cubic diamond (carbon), interstitial As diffusion, path: the lowest for long-range travel, charge -1
functional: DFT-r2SCAN
remark: a change of spin could lower the barrier; a rival form or path lies close; this method missed its lab check
lowest eigenvalue of the saddle-point elastic dipole tensor relative to the orientation-averaged ground state (positive for lattice expansion): -24.7 eV
middle eigenvalue of ΔP = P_saddle − ⟨P_ground state⟩, with ⟨ ⟩ the average over orientations (positive for lattice expansion): -18.2 eV
maximum eigenvalue of the elastic dipole difference P_saddle − ⟨Pgs⟩, with ⟨ ⟩ the average over orientations (positive = expansive): 60.0 eV

(101) face of alpha-cristobalite SiO₂ with 2.4 O-bound trimethylsilyl groups and 2.4 OH groups per square nanometre, Cl atom (bonded to Nb; Cl-Nb 2.27 Å) of intact adsorbed NbCl5, adsorbed at an areal density of 0.61/nm²
functional: PBEsol ΔSCF on r²SCAN+rVV10 geometries
remark: not checked against measurements; one of several forms of this termination
Cl 2p3/2 BE shift from the 5-atom average of Cl bonded to Nb in gas-phase NbCl₅: -1.33 eV